{"compound": "monoclinic Ca2WO5", "space_group": "C2", "method": "r2SCAN shifted to the HSE06 gap", "photon energy hν at the 1 per micron onset of direct absorption [eV]": 5.37, "calculated excess of the optical onset over the energy gap [eV]": 0.32, "photon energy hν at the 10 per micron onset of direct absorption [eV]": 5.72, "α_dir(589 nm) [per μm]": 0.00, "ideal solar cell efficiency for a 0.5 μm thick absorber with direct absorption only [%]": 0.0}
{"compound": "Ce2SiO4Se", "space_group": "Pbcm", "method": "r2SCAN+U shifted to the HSE06 gap", "photon energy hν at the 1 per micron onset of direct absorption [eV]": 3.64, "calculated excess of the optical onset over the energy gap [eV]": 0.19, "photon energy hν at the 10 per micron onset of direct absorption [eV]": 4.84, "α_dir(589 nm) [per μm]": 0.00, "ideal solar cell efficiency for a 0.5 μm thick absorber with direct absorption only [%]": 0.8}
{"compound": "rhombohedral Sr3InAlO6", "space_group": "R-3c", "method": "r2SCAN shifted to the HSE06 gap", "photon energy hν at the 1 per micron onset of direct absorption [eV]": 4.64, "calculated excess of the optical onset over the energy gap [eV]": 0.18, "photon energy hν at the 10 per micron onset of direct absorption [eV]": 5.41, "α_dir(589 nm) [per μm]": 0.00, "ideal solar cell efficiency for a 0.5 μm thick absorber with direct absorption only [%]": 0.0}
{"compound": "trigonal NaMnMoF6", "space_group": "P-31c", "method": "r2SCAN+U shifted to the HSE06 gap", "photon energy hν at the 1 per micron onset of direct absorption [eV]": 5.34, "calculated excess of the optical onset over the energy gap [eV]": 0.97, "photon energy hν at the 10 per micron onset of direct absorption [eV]": 8.36, "α_dir(589 nm) [per μm]": 0.00, "ideal solar cell efficiency for a 0.5 μm thick absorber with direct absorption only [%]": 0.0}